DFT results

Compound; Symmetry; System; Method; Remark; Result
gaseous Si(CH2SiMe3)F3; -; name: trifluoro(trimethylsilylmethyl)silane; ωB97X-D3(BJ); -; "centre-to-ligand Si–C distance 1.817 Å; centre-to-ligand Si–F distance 1.587 Å; smallest C-Si-F angle (at the central atom) 112 degrees; largest C-Si-F angle (at the central atom) 113 degrees; smallest F-Si-F angle (at the central atom) 106 degrees; largest F-Si-F angle (at the central atom) 107 degrees"
single Ti adatom on the Si-terminated surface of the FeB-type TiSi(110) slab; -; top atoms shifted to the lowest form found in the cut's own cell; PBEsol; "the same calculation in r2SCAN missed its lab check on pure metals' adatoms; its lowest form is Ti on Si's site plus Si adatom; a lower path may exist; uses lower magnetic states in which it wasn't relaxed; this form of the face wouldn't be stable in equilibrium"; "migration barrier across [001] 2.15 eV; Ea of diffusion ⊥ [001], formation energy included, stoichiometric crystal at 300 °C 3.17 eV; transition-state energy above the lowest-lying metastable state on the migration path across [001] 1.90 eV"
methyl-terminated amorphous SiO2 with residual OH (2.8 Si-CH3 and 1.4 OH per nm²), a model of SiOCH; -; reaction O-H* + Si(nPr)Cl3 → O-Si(nPr)Cl2* + HCl (Si(nPr)Cl3 = trichloro(propyl)silane), 1.45 nm² cell; rev-vdW-DF2//r2SCAN+rVV10; "r2SCAN+rVV10 missed its lab check on barriers; one patch of a glass that a learned potential made; the slab may have a lower form"; "activation energy from the adsorbed state 1.08 eV; ETS relative to the separated reactants 0.45 eV"
zinc-blende InSb; F-43m; Sn on Sb's site; r2SCAN+rVV10 with HSE06 band edges; this method missed its lab check; "most positive stable charge 0.00 e; lowest stable defect charge state -1 e"